DFT results

[PBEsol ΔSCF on r2SCAN+rVV10 geometries] AlN(10-10) (clean surface), N atom (bonded to 2 C and Si, and to Al of the surface) of intact adsorbed SiH3(NMe2), adsorption density 1.08 nm⁻² (remark: not checked against measurements; at best metastable, as a reacted form is lower): core-level N 1s binding-energy shift (relative to N bonded to 2 C and Si in gaseous SiH3(NMe2)) = -0.43 eV
[PBEsol ΔSCF on r2SCAN+rVV10 geometries] SiO2(101) (α-cristobalite, single SiOH: 4.9 nm⁻²), N atom (in C6H16HfN2; bonded to 2 C and Hf; one of 2 alike) of the adsorbed product of the step O-Hf(NEtMe)3* + H → O-Hf(NEtMe)2* + HNEtMe (earlier: Hf(NEtMe)4 binds at O-H and loses NEtMe as HNEtMe), adsorption density 0.61 nm⁻² (remark: not checked against measurements; the product may have lower forms): N 1s core-level shift relative to N bonded to 2 C and one Hf in gas-phase Hf(NEtMe)4 = 0.17 eV
[r2SCAN ΔSCF on HSE06 geometries] Si3N4/GaN (polar faces), N atom (bonded to 1 N at 1.52 Å, 2 Si at 1.90 to 1.92 Å and 1 Ga at 2.14 Å; 0.0 Å from the defect's centre; 1.4 Å into the amorphous Si3N4 from the interface at the Ga face (0001) of GaN) at an N dangling bond (backed by two Si and one Ga) (charge +1; 1.4 Å into the amorphous Si3N4 from the interface at the Ga face (0001) of GaN) in a stack (remark: atoms' shifts narrowly missed their lab check; one small model of the interface): ΔEB(N 1s) relative to the same atom in the defect-free system = 1.82 eV
[r2SCAN ΔSCF on r2SCAN+rVV10 geometries] Ir(111)-(2×2) with 0.25 ML of O in fcc sites, N atom (bonded to 2 C and Si, and to Ir of the surface) of intact adsorbed SiH3(NMe2), adsorption density 0.98 nm⁻² (remark: not checked against measurements; at best metastable, as a reacted form is lower): core-level N 1s binding-energy shift (relative to N bonded to 2 C and Si in gaseous SiH3(NMe2), after adding the adsorbate-free surface's work function) = 0.44 eV, initial-state part of the N 1s shift (relative to N bonded to 2 C and Si in gaseous SiH3(NMe2), after adding the adsorbate-free surface's work function) = 3.25 eV, final-state (screening) part of the N 1s shift (relative to N bonded to 2 C and Si in gaseous SiH3(NMe2), after adding the adsorbate-free surface's work function) = -2.81 eV
[PBEsol ΔSCF on r2SCAN+rVV10 geometries] (-111)-oriented monoclinic ZrO2 after surface hydroxylation (4.5 × 10¹⁴ OH/cm² in bridging sites), N atom (in C6H18N3Ti; bonded to 2 C and Ti, and to Zr of the surface; one of 2 alike) of the adsorbed product of the step O-H* + Ti(NMe2)4 → O-Ti(NMe2)3* + HNMe2, adsorption density 0.75 nm⁻² (remark: not checked against measurements; the product may have lower forms): N 1s XPS chemical shift vs. N bonded to 2 C and Ti in gas-phase Ti[N(CH3)2]4 = -0.27 eV
[PBEsol ΔSCF on r2SCAN geometries] wurtzite GaN (P63mc), Ca on Ga's site next to interstitial Be, charge +1, atom: N with 1 Be at 1.59 Å, 3 Ga at 1.98 Å and 1 Ca at 2.29 Å, 1.6 Å from the defect (remark: such values missed their lab check): change in nitrogen 1s binding energy from its perfect-crystal value = 0.43 eV
[HSE06 ΔSCF on r2SCAN+rVV10 geometries] F-terminated Si(111) (one F per top-layer Si atom), N atom (bonded to 2 C, and to Si of the surface) of intact adsorbed pyridine, adsorption density 0.87 nm⁻² (remark: not checked against measurements; an idealized termination): ΔBE(N 1s) relative to N bonded to 2 C in gaseous pyridine = 2.51 eV
[r2SCAN ΔSCF on r2SCAN+rVV10 geometries] (001)-oriented monoclinic HfO2 after surface hydroxylation (7.6 × 10¹⁴ OH/cm² in bridging sites), N atom (bonded to 2 H and N, and to Hf of the surface) of intact adsorbed N2H4, adsorption density 0.95 nm⁻² (remark: not checked against measurements): ΔEB(N 1s) relative to N coordinated by 2 H and one N in N2H4 gas = 0.32 eV, initial-state contribution to the N 1s core-level shift relative to N bonded to 2 H and N in gas-phase N2H4 = 2.22 eV, final-state contribution to the N 1s core-level shift relative to N bonded to 2 H and N in gas-phase N2H4 = -1.90 eV
[HSE06 ΔSCF on r2SCAN+rVV10 geometries] clean, dimerized Si0.5Ge0.5(100) with p(2x2) dimer buckling, N atom (in FN; bonded to F, and to Si and Ge of the surface) of reacted NF3 (split into FN (on Ge and Si), F (on Si) and F (on Ge)), adsorption density 0.82 nm⁻² (remark: not checked against measurements; one random arrangement of the alloy; other products may be lower; less sure, as electrons probably drifted into a level that the hole pulls down): nitrogen 1s core-electron binding energy shift (ΔCEBE) from N bonded to 3 F in gaseous NF3 = -10.59 eV
[r2SCAN ΔSCF on r2SCAN+rVV10 geometries] pristine β-Si3N4(10-10), N atom (bonded to 2 C and Si, and to Si of the surface) of intact adsorbed SiMe3(NMe2), adsorption density 0.76 nm⁻² (remark: not checked against measurements; a bond of the surface opens): N 1s binding energy shift vs. N bound to 2 C and Si in gas-phase DMATMS = 2.79 eV, N 1s core-level shift in the initial-state approximation, referenced to N bonded to 2 C and Si in gaseous Me3SiNMe2 = 4.17 eV, N 1s binding energy shift due to final-state screening (reference: nitrogen attached to 2 C and one Si in an isolated SiMe3(NMe2) molecule) = -1.38 eV
[HSE06 ΔSCF] Si3N4-covered Si(001), N atom (bonded to 1 H at 1.03 Å and 3 Si at 1.84 to 1.89 Å; 3.4 Å from the defect's centre; 1.4 Å into the amorphous Si3N4 from the interface) at interstitial H (charge +1; 0.4 Å into the amorphous Si3N4 from the interface) in a stack (remark: atoms' shifts narrowly missed their lab check; one small model of the interface; a bond of the stack has broken): ΔEB(N 1s) relative to the same atom in the defect-free system = 2.29 eV
[r2SCAN ΔSCF on r2SCAN+rVV10 geometries] Co(0001) (clean surface), N atom (in C6H18N3Ti; bonded to 2 C and Ti; one of 2 alike) of the adsorbed product of the step Ti(NMe2)4 → Ti(NMe2)3* + NMe2*, adsorption density 1.19 nm⁻² (remark: not checked against measurements; the product may have lower forms; the hole is probably overscreened in this small cell): N 1s binding energy shift with respect to N bound to 2 C and one Ti in gas-phase TDMAT (work function of the adsorbate-free surface added) = 0.03 eV, final-state (screening) part of the N 1s shift (relative to N bonded to 2 C and Ti in gaseous Ti(NMe2)4, after adding the adsorbate-free surface's work function) = -1.91 eV